Simulation summary

- Zn₃Cd₃B₂P₂O₁₄ in P1, triclinic: HSE06 (remark: doubtful: it includes the strain energy of another functional's geometry) ΔE_mix vs. Cm Zn₃BPO₇ and Cm Cd₃BPO₇ 0.124 meV/atom